First-principles data

Crystal, Space group, Theory, Result
Ru5GaGe4, P4/mmm, r2SCAN, 450 nm reflectance 52 %; 550 nm reflectance 45 %; 633 nm reflectance 42 %; 650 nm reflectance 42 %
La2CoNiC, #123, r2SCAN, NN Co–C separation 1.80 Å; NN La–C separation 2.64 Å; NN La–Ni separation 3.19 Å
SrMg2Ag2Sn2, #166, r2SCAN, calculated E_g (with SOC) 0.00 eV
PrAsTe, #62, r2SCAN+rVV10 shifted to the HSE06 gap, RI at 589 nm (along a) 4.34; index of refraction for b-polarized light (589 nm) 4.62; index of refraction for c-polarized light (589 nm) 3.69